{"compound": "MnRhO2(SeO3)", "space_group": "#33", "method": "r2SCAN+U+rVV10", "heat of formation [eV per atom]": -1.26}
{"compound": "HfSn2O4", "space_group": "#135", "method": "r2SCAN+rVV10", "heat of formation [eV per atom]": -2.40}